interstitial C at the Σ11 (113)[1-10] symmetric tilt grain boundary in fluorite CoSi2, segregant areal density 1.07 nm^-2 | PBEsol (remark: not checked against measurements) | segregation energy from the same sort of site in bulk CoSi2 (negative if bound) (most stable site) -0.69 eV